rev-vdW-DF2 run on subsurface interstitial B under the Ru(10-10) surface, 1.4 B atoms/nm², most stable site up to 2.15 Å deep (remark: a host atom moved far off its site) finished: vertical offset of B above the highest atoms of the clean substrate = -0.57 Å, shortest B–Ru distance = 1.97 Å, Bader charge on B = 0.16 e
r2SCAN run on a Ge dangling bond (backed by two Si and one Ge) near the interface of SiO2 on relaxed Si0.5Ge0.5(001), 1.4 Å into the Si0.5Ge0.5 from interface 1, total charge +1, reaction: Ge-H + H in a bond of the channel → bare Ge + H2 (remark: one path at one site in one model; only H's modes are counted; the same calculation in HSE06 missed its lab check) finished: ZPE(TS) − ZPE(initial state), H isotope = -0.096 eV, ZPE correction to the forward barrier (D) = -0.068 eV, ZPE correction to the reverse activation energy (H) = -0.058 eV, zero-point contribution to the barrier of the back reaction with deuterium = -0.041 eV, ZPE correction to ΔE_rxn with ordinary hydrogen (protium) = -0.038 eV, ZPE correction to the reaction energy (D) = -0.027 eV
PBEsol run on diffusion of the pair of substitutional P and a vacancy on Si sites in bulk tetragonal MoSi2 (remark: the same calculation in r2SCAN missed its lab check) finished: migration energy (Em) = 0.82 eV
PBEsol ΔSCF on r²SCAN+rVV10 geometries run on AlN(0001) with a 3:4 ratio of adsorbed F to top-layer Al, surface Al atom (bonded to 3 N and F; 1.8 Å below the adsorbate-free surface's top heavy atom) beside intact adsorbed EtSH, areal coverage of 1.00 per square nanometer (remark: its lab check passed, but had no case like this; the slab has an unscreened polarization field; the slab's own field lowers the top's lines by roughly 0.55 eV against the substrate's; its calibration, in a metal, may not carry over; a bond of the surface opens) finished: Al 2p3/2 binding energy (referenced to the vacuum level of the adsorbate-free surface, calibrated to one measured line) = 80.68 eV